Calculated properties

Compound & Space group & System & Theory & Remark & Result & experiment \\
\hline
orthorhombic lithium orthothioborate & Pnma & point defect v_Li (q = 0) (site 2 of 2), relative to the pure elements, supercell of 28 atoms & PBEsol+D3(BJ) & doubtful: it includes the strain energy of another functional's geometry & ΔE_f 3.67 eV & - \\
rhombohedral LaBiO3 & R3c & point defect Sn_Bi, substitution level 1/6 & PBE & doubtful: it includes the strain energy of another functional's geometry & energy of substitution 0.33 eV & - \\
rhombohedral PbSnSTe & R3m & - & GLLB-SC & - & average electron effective mass 0.16 mₑ & - \\
BSbO4 & I-4 & neutral Li interstitial, 24-atom cell, from the pure elements & LDA & doubtful: it includes the strain energy of another functional's geometry & ΔE_f -2.72 eV & - \\
(001) orthorhombic molybdenum digermanide surface & - & film 4.3 angstroms in thickness & PET-MAD-S 1.6 (machine-learned potential) & - & E_surf 2.33 J/m^2 & - \\
trigonal MgCd2Zn3S3Se3 & P31m & - & PBE+D3(BJ)+U & - & average electron effective mass 0.15 mₑ & - \\
FeNiGeSi & P21 & - & PBE & - & E_form -0.31 eV per atom & - \\
rhombohedral CdZn3O4 & R3m & point defect Li_Zn (site 2 of 3), substitution level 1/12 & PET-OMAD-S (machine-learned potential) & - & energy of substitution 0.42 eV & - \\
trigonal InAlN2 & P3m1 & point defect In_i (q = 0), relative to the pure elements, supercell of 36 atoms & PBE & doubtful: it includes the strain energy of another functional's geometry & ΔE_f 9.03 eV & - \\
(001) orthorhombic tantalum hemicarbide surface & Pbcn & film 5.4 angstroms in thickness & WC & doubtful: it includes the strain energy of another functional's geometry & E_surf 3.95 J/m^2 & - \\
(10-10) rhombohedral CaAg4Bi2 surface & R-3m & film 7.0 angstroms in thickness & PBE & - & density of states within about 0.2 eV of the Fermi energy 0.271 states/eV per atom & - \\
BiSbSeTe2 & R3m & sheet, 1 layer & optB88-vdW & - & cleaving energy 0.36 J/m^2 & - \\
(11-20) rhombohedral scandium aluminate surface & R3c & film 7.6 angstroms in thickness & PBEsol & - & valence band maximum below the vacuum level 6.59 eV & - \\
(11-20) alpha-titanium surface & P63/mmc & film 10.3 angstroms in thickness & PBEsol & - & work function Φ 2.61 eV & Ti (P63/mmc): work function = 4.33 eV (approximate) \\
Si2CGe & R3m & (11-20) surface, 5.1 Å film & PBE & - & theoretical electronic band gap 0.00 eV & - \\
(010) orthorhombic MgZnO2 surface & Cmmm & film 3.9 angstroms in thickness & PBE & - & E_surf 3.11 J/m^2 & - \\
monoclinic Al6As4SbP & Cm & - & PET-OMat-S (machine-learned potential) & - & modulus of rigidity (Hill average) 38.17 GPa; VRH Young's modulus 95.87 GPa; frequency of the highest optical mode at Γ in the computed cell 389.3 cm-1; alloy formation enthalpy from the Imm2 parent compounds Al3As2Sb and Al3As2P 9.435 meV per atom & - \\
Ga5P2As3 & Imm2 & (100) surface, 5.9 Å film & PBE & - & electron affinity 4.79 eV & - \\
orthorhombic NiGe & Pnma & (010) surface, 6.9 Å film & PET-OMat-S (machine-learned potential) & - & E_surf 1.36 J/m^2 & - \\
W2MoSi6 & C222 & (001) surface, 6.6 Å film & LDA & doubtful: it includes the strain energy of another functional's geometry & E_surf 2.51 J/m^2 & - \\
Hg4TeSe3 & P-43m & - & PBE & - & V/N 32.2 Å³/atom & - \\
L12 lanthanum tristannide & - & - & revPBE & - & density of states within about 0.4 eV of the Fermi energy 0.585 states/eV per atom & - \\
SrWO4 & C2/c & neutral O vacancy, 24-atom cell, from the pure elements & r²SCAN & - & ΔE_f 5.68 eV & - \\
(101) tetragonal AuTl2 surface & I4/mcm & film 6.7 angstroms in thickness & PBE & - & work function Φ 3.59 eV & - \\
tetragonal Cd2ZnTe3 & I-4m2 & - & PBEsol & - & length of lattice vector a 4.479 Å; c 19.19 Å & - \\
NaH & Fm-3m & (001) surface, 12.0 Å film & HSE06@PBE & - & theoretical electronic band gap 4.10 eV & - \\
A15 V3Ge & Pm-3n & point defect Al_Ge, substitution level 1/8 & PET-MAD-S 1.6 (machine-learned potential) & - & energy of substitution 0.77 eV & - \\
MoSeTe & P3m1 & sheet, 1 layer & HSE06@PBE & doubtful & electron affinity 3.78 eV & - \\
(001) monoclinic CoCu3 surface & C2/c & film 3.5 angstroms in thickness & PBEsol & - & work function Φ 4.84 eV & - \\
(010) cotunnite-type barium chloride surface & - & film 9.3 angstroms in thickness & PBEsol & - & E_surf 0.29 J/m^2 & - \\
HfGeSe3S & - & two-dimensional (2D) nanosheet & PBE & - & work function Φ 5.96 eV & - \\
(010) orthorhombic MgHf2O5 surface & Cmcm & film 10.3 angstroms in thickness & HSEsol & - & valence band maximum below the vacuum level 8.36 eV & - \\